First-principles data

water-induced Si–O bond scission in aqueous Si(OH)₃-OSiH₃ (a molecular model of SiO₂) (no further explicit waters, etchant at 1 mol/L, an alternative to the lowest path found, direct path with no adduct) was studied in PBE0-D3(BJ)/SMD//B3LYP-D4 (remark: this method missed its lab check), where its Δ‡G at 25 °C (greatest increase from the reactants or any preceding local minimum) equals 141.0 kJ/mol.
Within HISS, V_O defect in the interface region of a-Al₂O₃ on a-SiO₂ (1.7 Å into the amorphous SiO2 from interface 1, at a site bonded to 2 Si) (remark: one site in one model; a metastable level in HSE06; the same calculation in HSE06 missed its lab check) is found to have a Fermi level above the amorphous Al₂O₃ VBM at which charge states +1 and 0 have equal formation energy of 3.07 eV.
The reaction Hf(NMe2)4 → HfC8H24N4(H)* (in which the surface's O-H bond parts, with what it took from the surface in brackets; Hf(NMe2)4 = tetrakis(dimethylamido)hafnium) at a full inhibitor layer of 3-hexyne (bound by hexyne + H* → C6H11*; 2.5 per nm²), less one molecule per cell, on amorphous HfO2 with 6.7 OH per nm² (1.19 nm² cell, gas at 10 Pa) was studied in transition-state theory on HSE06-D3(BJ)//r2SCAN+rVV10 (remark: not checked against measurements; an unconfirmed saddle; one patch of a glass that a learned potential made; with estimated vibrations), where its log10(k/s⁻¹) from the adsorbed state at 250 °C equals 9.2.
A Ga atom (neighbours O at 1.83, 1.83, 1.84 and 1.87 Å; nearest metal Ga at 3.00 Å; 4.42 Å from the defect) at an O vacancy (charge +1; the missing O was bonded to 1 In and 2 Ga; nearest metals In at 1.2 Å, Ga at 2.6 Å, Ga at 3.1 Å, Ga at 3.3 Å and Zn at 3.4 Å) in a-InGaZnO (In:Ga:Zn = 1:4:1) was studied in HSE06 on r2SCAN geometries (remark: a learned potential made the glass; this form is never the stable one in HSE06), where its Ns↑ − Ns↓ in the atom's PAW sphere equals 0.001 electrons, its p-electron spin moment of the atom within its PAW sphere equals 0.001 electrons and its d contribution to the atomic spin moment inside the PAW sphere equals 0.000 electrons.
La on Hf's site in a stack of amorphous HfO2 and amorphous SiO2 between TiN(001) electrodes with 1.7 more O per nm² (11.2 Å from the electrode's outer plane at interface 2 (with the amorphous SiO2) and 0.3 Å from the boundary between the oxides, in the amorphous HfO2, at a site bonded to 6 O, 8.6×10¹³ per cm²) was studied in LAK (remark: one site in one model; the charge is unsure), where its defect charge state in electronic equilibrium with the electrode equals -1 e.
Within BEEF-vdW on rev-vdW-DF2 geometries, an ordered monolayer of the phosphonic acid C6H7O3P (R-PO(OH)2 → RPO3* + H2, R = phenyl) on bare W(110) (3.54 molecules per nm², 1 per cell) (remark: not checked against measurements) is found to have a reaction energy per molecule relative to the uncoated surface and gas-phase molecules (negative = favorable) of -3.24 eV and a φ (uncoated substrate) of 5.06 eV.
Ta on the Zn site in zinc blende ZnSe (No. 216) was studied in HSE06, where its shortest Ta–Se bond length, q = +3 equals 2.41 angstrom, its Ta off-site displacement, q = +3 equals 0.06 angstrom, its shortest Ta–Se bond length, q = +1 equals 2.52 angstrom and its Ta off-site displacement, q = +1 equals 0.04 angstrom.
The reaction Si-O + H2 → Si-H + H-O of one molecule with one Si-O bond in porous OSG (SiCOH) with CH3/Si = 2/3 (Si₂₇C₁₈O₄₅H₅₄ cell) (at one 1.62 Å bond picked as typical, with the attacked Si bonded to 3 O and 1 C, and the leaving O to 2 Si at an angle of 139° to the bond) was studied in r2SCAN+rVV10 (remark: not checked against measurements; the glass is a bond-switching model), where its ΔE(free molecule + empty glass → pre-reaction complex) equals -0.07 eV.
Within r2SCAN+rVV10, perovskite BaTiO3 ((001) film at +3% biaxial strain, space group Amm2, pseudocubic axes a ≤ b) (remark: not checked against measurements; the cell is polar, so this may be a frozen ferroelectric's response) is found to have an ionic polarization P_ion (nominal charges) of 32.3 μC/cm2.
Within PBE0-D3(BJ), the gas-phase reaction Li(Me-amd) + H2O → Li(OH) + HMe-amd (Me-amd: N,N'-dimethylacetamidinato) (remark: not checked against measurements; the saddle lies below the separated products; the reactants first form a complex; the barrier from the reactants' complex may be much higher) is found to have a single-step enthalpy barrier at 298 K from separated reactants of -72.7 kJ/mol and an entropy change from separated reactants to the transition state of one step (298 K, 1 bar) of -149 J/(mol K).
Within PBE0-D3(BJ)//ωB97X-D3(BJ), the reaction HfCl₃(O₂CH)(g) + e⁻ → HfCl₃⁺(g) + O₂CH(g) + 2e⁻ (remark: not checked against measurements) is found to have a reaction threshold energy from thermochemistry at 0 K of 13.16 eV.
Within harmonic transition-state theory on rev-vdW-DF2, the reaction Ta(CH3)Cl4* + H* → TaCl4* + CH4* on Al-terminated Al3Ta(110) (remark: this method missed its lab check on barriers; the program warned about an electronic state) is found to have a log10 of the backward rate constant in site⁻¹ s⁻¹ at 300 °C and unit coverages of -5.2.